r2SCAN+rVV10 predicts that the reaction HfCl4 → HfCl4 (which only trades Cl with the surface, and is left with no bond to it) on Cu(100), with half a layer of Cl in fourfold hollows (c(2×2)) (1.01 nm² cell) (remark: this method missed its lab check on barriers) has an activation energy Ea referenced to the adsorbed state of 1.07 eV and a ΔE‡ relative to the separated reactants of 0.61 eV.
transition-state theory on rev-vdW-DF2//r2SCAN+rVV10 predicts that the reaction Mo(NtBu)2(NMe2)* + H2 → MoH(NtBu)(NHtBu)(NMe2)* on hydroxylated monoclinic ZrO2(-111), with 4.5 bridging OH per nm², carrying the product of O-H* + Mo(NtBu)2(NMe2)2 → O-Mo(NtBu)2(NMe2)* + HNMe2 (1.33 nm² supercell, gas pressure 10 Pa) (remark: not checked against measurements; with estimated vibrations) has a decadic logarithm of the rate coefficient in s⁻¹ for reaction out of the adsorbed state at 250 °C of -5.9.
transition-state theory on r2SCAN+rVV10 gives bis(cyclopentadienyl)ruthenium adsorbed on amorphous HfO2 with 6.7 F per nm² (1.19 nm² cell, gas at 10 Pa) (remark: not checked against measurements; one patch of a glass that a learned potential made; the slab has a lower form) a log10 of the equilibrium fractional coverage by the intact molecule at 250 °C, ignoring reactions of -2.9.
transition-state theory on r2SCAN+rVV10 gives the reaction O-H* + Ru(C6H6)(chd) → O-Ru(C6H6)(chd·H)* (Ru(C6H6)(chd) = (benzene)(1,3-cyclohexadiene)ruthenium) on a-Al2O3 with an OH site density of 7.2 sites/nm² (1.11 nm² supercell, gas pressure 10 Pa) (remark: this method missed its lab check on sticking probabilities; a lower path may exist; includes a surface proton's move; one patch of a glass that a learned potential made; other bonds change too; the product can fall back, so it assumes a further step that takes 1 s; the slab has a lower form) a log10 of the net rate per site in s⁻¹ at 150 °C, ignoring competing reactions of -3.1, a log10 of the net rate per site in s⁻¹ at 250 °C, ignoring competing reactions of -5.5, a log10 of the net rate per site in s⁻¹ at 350 °C, ignoring competing reactions of -7.1 and a log10 of the net rate per site in s⁻¹ at 450 °C, ignoring competing reactions of -8.2.